Computed values

DFT-r2SCAN gives the (100) Ge$_2$Ir$_2$Th surface (space group P4/nmm) a WF of 4.17 eV.